Calculated properties

ThGeS (I4/mmm) was studied in DFT (PBEsol) (remark: doubtful), where its DOS within ~0.2 eV of EF equals 0.250 states/eV per atom.
Al6CuRu2 (C2/m, no. 12) was studied in DFT (PBEsol), where its DOS within ~0.2 eV of EF equals 0.212 states/eV per atom.
Within DFT (PBEsol), C3GePb4 (Amm2, no. 38) (-2% biaxial strain parallel to (010)) is found to have a DOS within ~0.2 eV of EF of 0.194 states/eV per atom, an energy relative to the unstrained structure of 7.243 meV per atom and an avg. in-plane stress (+ = tension) of -2.531 GPa.
Within LDA (VWN)+SOC, As2Ta (I4/mmm, no. 139) (at the lattice parameters of WAs2) is found to have a DOS within ~0.2 eV of EF of 0.706 states/eV per atom.
AcH2 (Fm-3m, no. 225) (uniaxial ε_[111] = -2.25%, ε⊥ = 0) was studied in DFT (PBEsol), where its DOS within ~0.2 eV of EF equals 0.296 states/eV per atom, its mean carrier speed at the Fermi energy equals 5.749 10⁵ m/s, its energy relative to the unstrained structure equals 3.373 meV per atom and its uniaxial stress (tension positive) equals -2.770 GPa.
SiSn (R-3m, no. 166) was studied in LAK, where its DOS within ~0.2 eV of EF equals 0.152 states/eV per atom and its mean carrier speed at the Fermi energy equals 4.380 10⁵ m/s.
HfN4Ti3 (Cmmm, no. 65) (-1% biaxial strain parallel to (001)) was studied in DFT (PBE), where its DOS within ~0.2 eV of EF equals 0.409 states/eV per atom.
Within DFT (PBE), GeNiPdSi (P2_1/m, no. 11) (+3% biaxial strain parallel to (001)) is found to have a DOS within ~0.2 eV of EF of 0.347 states/eV per atom, an energy relative to the unstrained structure of 14.44 meV per atom and an avg. in-plane stress (+ = tension) of 5.029 GPa.
Heusler InMgNi2 (Fm-3m, no. 225) was studied in DFT (PBEsol), where its DOS within ~0.2 eV of EF equals 0.587 states/eV per atom, its mean carrier speed at the Fermi energy equals 5.825 10⁵ m/s, its isotropic shear modulus μ (Hill approximation) equals 42.70 GPa, its aggregate Young's modulus Y (VRH) equals 114.7 GPa, its C11 equals 139.8 GPa and its C12 equals 113.1 GPa.
Mo5W2 (C2/m, no. 12) (uniaxially strained by -0.5% along [001]) was studied in optB88-vdW, where its DOS within ~0.2 eV of EF equals 0.579 states/eV per atom.
Nb2Se5 (I4/mmm, no. 139) (at p = 6 GPa) was studied in GFN1-xTB (tight binding), where its DOS within ~0.2 eV of EF equals 0.899 states/eV per atom.
Within DFT (PBE), SnBeSe2 (R-3m) is found to have a DOS within ~0.2 eV of EF of 0.118 states/eV per atom.